Computed values

formula; case; functional; remark; result
gaseous YH(vinyl); name: hydrido(vinyl)yttrium; ωB97M-V//ωB97X-D3(BJ); not checked against measurements; adiabatic ionization energy 5.63 eV
cubic tin monophosphide; monocrystalline with (111) top facet, current flow in the plane of that facet and normal to [10-1], zero surface specularity; r2SCAN + a Boltzmann size-effect model; "not checked against measurements; its bulk resistivity comes from a calculation that missed its lab check"; "square-wire resistivity at 295 K (5 nm wide) 30.2 μΩ cm; square-wire resistivity at 295 K (10 nm wide) 19.2 μΩ cm; square-wire resistivity at 295 K (20 nm wide) 13.8 μΩ cm"
InGaZnO4 (amorphous); "O atom (bonded to 1 In, 1 Ga and 2 Zn; 2.74 Å from the defect) at interstitial H (charge -1; as H on metal; nearest metals Zn at 1.6 Å, Zn at 1.8 Å, In at 2.7 Å, In at 2.7 Å and Zn at 3.2 Å)"; LAK on r2SCAN geometries; "such values missed their lab check; a learned potential made the glass; usually not the lowest form at this charge; includes a lasting rearrangement of the glass"; quadrupole coupling C_Q of ¹⁷O 2.81 MHz
Ru65P35 in the amorphous state; melt-quench model, fixed atomic positions; r2SCAN + Kubo-Greenwood on PBEsol geometries; "this method missed its lab check on glasses; a learned potential made the glass"; residual resistivity 213 μΩ cm
the gas-phase dissociative ionization e⁻ + SiF2(NEt2) → SiF2 + NEt2⁺ (rearranged) + 2 e⁻; -; ωB97M-V//ωB97X-D3(BJ); not checked against measurements; thermochemical threshold energy at 0 K 6.91 eV
intermediate minimum on the potential energy surface for the gas-phase ligand exchange HfI4 + Al(CH3)2Cl → HfClI3 + Al(CH3)2I; singlet, both breaking and forming bonds present; ωB97X-D3(BJ); -; "entropy at 298 K and 1 bar relative to the separated reactants -163.4 J/(mol K); total Hirshfeld charge on the first reactant's atoms 0.03 e"
CuAu-type InGaAs2; complex formed by carbon substituting for arsenic and interstitial hydrogen (C_{As}–H_{i}), ordered phase of the alloy, minimum-energy defect configuration at each q; hybrid DFT (HSE06); not checked against measurements; "change in formation energy at a hydrostatic volume change of -1.5% (charge 0) -65 meV; change in formation energy at a hydrostatic volume change of +1.5% (charge 0) 59 meV; change in formation energy at -2% biaxial strain in the (001) plane (charge 0) -58 meV; change in formation energy at +2% biaxial strain in the (001) plane (charge 0) 32 meV; change in formation energy at -1% strain under uniaxial stress along [100] of the tetragonal cell in the most favourable orientation (charge 0) -40 meV; change in formation energy at +1% strain under uniaxial stress along [100] of the tetragonal cell in the most favourable orientation (charge 0) -22 meV"
conversion of adsorbed TaI5 and adsorbed AlI2 into adsorbed TaI4 and adsorbed AlI3 on Al-terminated Al3Ta(110); -; optB88-vdW//rev-vdW-DF2; this method puts whole depositions too far uphill; reaction energy (each species adsorbed separately) -1.56 eV
CF3COOH adsorbed on bare Rh(111); coverage 1.01 per nm², intact; r2SCAN+rVV10; -; "shortest bond from adsorbate O to surface Rh 2.05 Å; shortest bond from adsorbate C to surface Rh 2.06 Å; largest change in C-O bond length on adsorption 0.149 Å; largest change in C-F bond length on adsorption 0.014 Å; largest change in C-C bond length on adsorption -0.007 Å"
process e⁻ + InH(OH)2 → InH(OH)⁻ + OH (DEA, gas phase); -; B2GP-PLYP-D3(BJ)//ωB97X-D3(BJ); not checked against measurements; thermochemical threshold energy at 0 K 2.03 eV
AbA BcB AbA CaC AcA polytype of 5-layer MoS2; sites labeled bottom to top, uppercase for anions and lowercase for cations; DFT (LDA); not checked against measurements; "lattice constant (fixed at the lone layer's) 3.120 Å; electrostatic potential step (vacuum above minus below) 81.9 mV; out-of-plane 2D polarization (positive upward) 0.725 pC/m"
boron at the coherent Ir(111)//Ru(0001) interphase boundary; solute in its most stable interstice, coverage 1 atom per 0.77 nm², 1 surface cells matched to 1, twisted by 0°, Ru lattice strained 0.5% and 0.5%; DFT (r2SCAN); "not checked against measurements; an idealized interface, with no sites tried inside the Ru"; segregation energy from an interstitial site in bulk Ir (negative if bound) -0.23 eV
O-deficient orthorhombic Pca2_1 ZrO2 with uncompensated vacancies on 6.25% of the O sites; fully relaxed (zero stress), Zr32O60 supercell, single ferroelectric domain, Voigt axes 1 ∥ long lattice vector and 3 ∥ P counted from fluorite; hybrid DFT (HSE06); not checked against measurements; "elastic constant C44 88 GPa; elastic constant C55 84 GPa; elastic constant C66 123 GPa"
amorphous phase of TiO2; one Ar atom, saddle-point configuration at one amorphous cell's bottleneck, nearest atom 1.16 Å from the bottleneck center in the gas-free matrix, minimum penetrant–matrix distance Ar–Ti 2.50 Å; r2SCAN+rVV10; "a learned potential made the glass; bonds of the glass change; the gas only turns or shifts at the saddle; the barrier is only a lower bound for its path; a lower path may be missing"; "Bader charge of Ar 0.01 e; largest displacement of an atom of the glass 1.78 Å; strain energy of the glass 3.43 eV"
In2O3 (amorphous); O atom (neighbours In at 2.08 Å (which has 6 O), In at 2.13 Å (6 O), In at 2.27 Å (5 O), In at 2.29 Å (6 O)), undefected host, quenched structure no. 4, broadening width 1 eV, energies corrected to reproduce the experimental peak in ZnO; r2SCAN with half a core hole; "such values missed their lab check; a learned potential made the glass"; "onset of the O K-edge absorption (where the cross-section reaches 0.25 Mb) 531.65 eV; centroid of the O K-edge absorption (over 528 to 548 eV) 538.10 eV; peak energy of the O K-edge absorption (1st of 2 peaks) 533.8 eV; peak energy of the O K-edge absorption (2nd of 2 peaks) 538.1 eV"
gaseous InH(OH2)⁺; doublet, cation of: aquahydridoindium; ωB97X-D3(BJ); -; "In-H distance (center to ligand) 1.756 Å; In-O distance 2.316 Å; H-In-O angle 98 degrees"